According to DD-r2SCAN, chromium on a lattice site (CrSi) in diamond cubic silicon (lowest-energy configuration for each charge state) has a triply degenerate eigenvalue of the elastic dipole tensor (q = 0, > 0 for dilatation of the crystal) of 2.7 eV.

According to RPBE//r2SCAN+rVV10, the reaction OH(surface) + 1/2 F2(g) → F(surface) + 1/2 O2(g) + 1/2 H2(g) on slab of GaN(0001) passivated with OH on ¾ of its uppermost Ga atoms and H2O on the remaining ¼, after one-for-one replacement of OH by F to a coverage of 1.0 F/nm² (1.05 nm^2 surface supercell) (remark: not checked against measurements; the polar slab has an unscreened field; the starting surface has a lower form) has an integral reaction energy at this coverage, averaged from zero coverage of -0.81 eV.

At the PBE0-D3(BJ)//ωB97X-D3(BJ) level, gaseous RuOI2 (name: diiodooxoruthenium) (remark: a ground state's spin is unsure) shows a singlet–triplet electronic energy gap (E_T − E_S) of 0.07 eV.

At the r2SCAN+rVV10 level, AlMe2Cl adsorbed on Si0.5Ge0.5(100), with OH on each dimer's Si and H on its Ge, on alternate sides of the row (undissociated, 0.82 molecules/nm²) (remark: not checked against measurements; one random arrangement of the alloy; counts from the monomer, though the vapour can be largely dimers) shows a ΔE_ads (negative means binding) of -1.60 eV.

At the RPBE//rev-vdW-DF2 level, c-CCH(O)CH2CH2CHCH/Ru(10-11) (remark: the same calculation in rev-vdW-DF2 missed its lab check) shows a formation energy (gas-phase references: H2O, CH4, H2) of 7.25 eV.

According to r2SCAN with a full core hole, an O atom (neighbours Ga at 1.87 Å (which has 4 O), Ga at 1.89 Å (4 O), Ga at 1.90 Å (5 O); 2.65 Å from the defect) at an O vacancy (charge 0; the missing O was bonded to 3 Ga; nearest metals Ga at 1.5 Å, Ga at 1.6 Å, Ga at 2.5 Å, Ga at 3.3 Å and Ga at 3.3 Å) in non-crystalline Ga2O3 (1 eV line broadening, absolute energy scale set by the measured peak of ZnO) (remark: not checked against measurements; a learned potential made the glass) has an O K-edge σ_abs at peak 1 of 4 of 1.58 Mb, a peak absorption cross section at the oxygen K edge (2nd peak out of 4) of 0.70 Mb, an O K-edge absorption cross section at the 3rd of 4 peaks of 0.67 Mb and a photoabsorption cross-section σ at O K-edge peak 4 of 4 of 0.38 Mb.

According to r2SCAN+rVV10//rev-vdW-DF2, the (311) face of cobalt disilicide [#225] (outer planes as cut: Co/Si/Si/Co at depths of 0.0/0.4/1.2/1.6 Å) (remark: not checked against measurements) has a specific surface energy (at mid-range chemical potentials) of 2.89 J m⁻².

At the r2SCAN-D4//ωB97X-D3(BJ) level, the gas-phase ion-pair formation e⁻ + Ge(tBu)Cl3 → Ge(tBu)Cl2⁺ + Cl⁻ + e⁻ (remark: not checked against measurements) shows an E_th (thermochemical, 0 K) of 7.74 eV.

According to r2SCAN+rVV10, one Pd atom on suspended single-layer 1H-MoS2 with a vacancy cluster of one Mo plus three nearest-neighbour S atoms, cut from the top face (TS for passing through the sheet) has a z (mid-plane of the sheet = 0) of -1.25 angstrom, a net Bader charge of Pd of 0.11 e, a site-projected moment of Pd (Hirshfeld scheme) of 0.04 μ_B, a total spin magnetic moment of 0 μ_B, a closest Pd–S distance of 2.28 angstrom and a closest Pd–Mo distance of 2.64 angstrom.

At the r2SCAN level, tantalum nitride [#187] (WC-type, uniaxial compression along [2-1-10], other stress components relaxed) shows a smallest eigenvalue ρv² of the acoustic tensor under 16% compressive strain of 92.3 GPa and a smallest eigenvalue ρv² of the acoustic tensor under 20% compressive strain of 22.0 GPa.

At the optB88-vdW//rev-vdW-DF2 level, the reaction Pt(cyclo[CCHCHCHCH])(CH3)3* → Pt(CH3)3* + cyclo[CCHCHCHCH]* on Si-terminated PtSi(011) (axes b < a < c) (remark: the same calculation in rev-vdW-DF2 missed its lab check) shows an energy barrier for the surface reaction from the adsorbed initial state of 0.73 eV.

According to HSE06 on r2SCAN geometries, an In atom (bonded to 6 O; 2.95 Å from the defect) at interstitial H (charge -1; as H on metal; nearest metals In at 1.9 Å, In at 2.1 Å, In at 2.9 Å, In at 3.0 Å and Zn at 3.4 Å) in amorphous oxide with a metal composition of In:Ga:Zn = 4:1:1 (remark: such values missed their lab check, which had only other elements; a learned potential made the glass; usually not the lowest form at this charge) has a ¹¹⁵In C_Q of -151 MHz.

At the transition-state theory with Eckart tunneling on ωB97M-V//ωB97X-D3(BJ) level, Co(CO)3 + H2 → CoH2(CO)3 (gas phase, oxidative addition) (remark: this method missed its lab check on rates; a lower saddle may exist; may be far slower at low pressure) shows a log10(k_∞/cm³ molecule⁻¹ s⁻¹) at 100 °C of -16.4, a log10(k_∞/cm³ molecule⁻¹ s⁻¹) at 200 °C of -15.3, a log10(k_∞/cm³ molecule⁻¹ s⁻¹) at 300 °C of -14.6 and a log10(k_∞/cm³ molecule⁻¹ s⁻¹) at 400 °C of -14.1.

According to HSE06 on r2SCAN geometries, an O atom (neighbours Zn at 1.90 Å (which has 4 O), In at 2.06 Å (5 O), In at 2.11 Å (4 O); 2.69 Å from the defect) at an O vacancy holding one H (charge 0; as H on metal; the missing O was bonded to 1 In, 1 Ga and 1 Zn; nearest metals Ga at 1.7 Å, Zn at 1.9 Å, Zn at 2.9 Å, In at 3.1 Å and In at 3.6 Å) in low-density amorphous InGaZnO4 (5.24 g/cm³) (remark: a learned potential made the glass; it may ionize in a larger cell) has an atomic s spin population ρ_s in the PAW sphere of 0.012 electrons and a l = 1 projected spin population in the atom's PAW augmentation sphere of 0.046 electrons.

According to HSE06 ΔSCF on r2SCAN geometries, a vacancy of O next to interstitial H in bixbyite In2O3 [Ia-3] (charge +1, atom: O with 4 In at 2.11 to 2.28 Å, 2.7 Å from the defect) (remark: such values missed their lab check; the H fills the vacancy) has a ΔBE(O 1s) vs. defect-free bulk of 0.63 eV.

According to r2SCAN+rVV10, fluorinated wurtzite ZnO(0001) (5.6 bridging F/nm²) after substitution of 0.9 O/nm² by 2 F each (1.08 nm^2 surface supercell) (remark: a rebuilt layer, which a real surface needn't reach; the polar slab has an unscreened field) has a number of back bonds broken in the simulation cell of 2.

According to rev-vdW-DF2, Mo(110) with subsurface interstitial C (areal carbon concentration 1.8 nm⁻², lowest-energy configuration with the atom in the first 2.15 Å below the surface) has a frozen-host frequency of the lowest-lying of the three vibrational modes of the carbon atom of 494 cm⁻¹, a C vib. freq. (fixed host, 2nd highest of 3 modes) of 518 cm⁻¹ and a highest of the three vibrational frequencies of C (host atoms fixed) of 781 cm⁻¹.

According to harmonic transition-state theory on RPBE//rev-vdW-DF2, dissociation of adsorbed CH3C(CH2)(CH3)N into CH3C(CH2)CH3* and N* on Si-terminated t-WSi2(112) (tetragonal) has a log10 k_f(200 °C) in s⁻¹ of 9.5, a log10 k_f(300 °C) in s⁻¹ of 10.3, a log10 k_f(400 °C) in s⁻¹ of 10.9 and a 300 °C reverse rate constant per site at unit coverages, log10(k/s⁻¹) of 9.4.

At the HSE06 on r2SCAN geometries level, a Ga atom (neighbours O at 1.85, 1.86, 1.89 and 2.07 Å; H at 1.84 Å; nearest metal Zn at 2.94 Å; 1.84 Å from the defect) at an O vacancy holding one H (charge 0; as H on metal; the missing O was bonded to 1 In and 2 Ga; nearest metals In at 1.8 Å, Ga at 1.9 Å, Ga at 2.4 Å, Zn at 2.8 Å and In at 3.0 Å) in amorphous oxide with a metal composition of In:Ga:Zn = 2:3:1 (remark: a learned potential made the glass; this form is never the stable one in HSE06) shows an atomic s spin population ρ_s in the PAW sphere of 0.010 electrons, a l = 1 projected spin population in the atom's PAW augmentation sphere of 0.019 electrons and a spin-up minus spin-down d occupation in the atom's PAW sphere of 0.014 electrons.

According to r2SCAN + T-matrix and Boltzmann transport, aluminum vacancies in zinc-blende aluminum arsenide (q = -3, without phonon-carrier scattering) (remark: this method missed its lab check on dopants that give free carriers; the defect's scattering is probably a little low; the change in the bonds probably reaches beyond the atoms calculated; a lower structure may have been missed; this charge state may not be the stable one) has a number density of defects degrading the 300 K lattice thermal conductivity by 10% of 1.8e+18 per cm³ and a number density of defects degrading the 300 K lattice thermal conductivity by 50% of 2.8e+19 per cm³.

At the HSE06-D3//r2SCAN+rVV10 level, AlMe2Cl adsorbed on fluorinated monoclinic HfO2(001), with 7.6 bridging F per nm² (undissociated, 0.95 molecules/nm²) (remark: not checked against measurements; one of several forms of this termination; counts from the monomer, though the vapour can be largely dimers; the surface is metastable, as it has a lower form) shows a ΔE_ads (negative means binding) of -2.24 eV.

According to LC-ωPBE-D3(BJ)/SMD//B3LYP-D4, the neutral aqueous hydrolysis of SiH3-F at the Si–F bond (3 additional explicit water molecules, pure water, associative mechanism) (remark: this method missed its lab check; in ωB97M-V/SMD it lies below a neighboring minimum, so is no barrier from that side) has a relative Gibbs energy of TS2 (2 H transfers, 25 °C, separated reactants = 0) of 56.3 kJ mol⁻¹ and a TS3 free energy relative to infinitely separated reactants (Si–F scission with 2 H transfers, T = 25 °C) of 57.5 kJ mol⁻¹.

At the r2SCAN+rVV10 level, monoclinic ZrO2, space group P21/c, with Ti substituted on 6.25% of the cation sublattice (in-plane lattice fixed to the polar phase's (001) plane at -3% biaxial strain, most stable orientation of this phase, one Zr30Ti2O64 special quasirandom structure) shows an average effective coordination number of Ti of 5.8, an average length of bonds to Ti of 1.990 angstrom, an average effective coordination number of Zr of 6.6, an average length of bonds to Zr of 2.114 angstrom, an average effective coordination number of O of 3.3 and an average length of bonds to O of 2.104 angstrom.

According to HSE06 on r2SCAN geometries, an In atom (neighbours O at 2.14, 2.17, 2.22, 2.26 and 2.31 Å; H at 1.97 Å; nearest metal Zn at 3.02 Å; 1.97 Å from the defect) at an O vacancy holding one H (charge +1; as H on metal; the missing O was bonded to 2 In, 1 Ga and 1 Zn; nearest metals In at 2.1 Å, Zn at 2.2 Å, In at 2.2 Å, Ga at 2.5 Å and Zn at 3.0 Å) in amorphous oxide with a metal composition of In:Ga:Zn = 2:1:1 (remark: such values missed their lab check, which had only other elements; a learned potential made the glass) has a ¹¹⁵In C_Q of 155 MHz and a quadrupolar asymmetry of 0.87.